DFT results

vdW-DF-cx gives tetragonal MgGeO₂ (P4/nmm, tetragonal) (remark: without LO-TO splitting) a highest phonon wavenumber at q = 0 (without LO–TO splitting) of 723 cm^-1.